First-principles data

| crystal | symmetry | system | method | largest local spin magnetic moment μ_spin [μB] |
|---|---|---|---|---|
| MgCu2-type PuAl2 | - | - | AM05 | 4.978 |
| Heusler TaCo2Al(110) surface | - | slab thickness = 4.2 Å | HISS | 1.650 |
| PuBr3-type NdBr3 | - | - | LDA | 3.123 |
| YCu2O4 | C2/c | As at the O position (AsO), substitution level 1/16 | r²SCAN | 0.621 |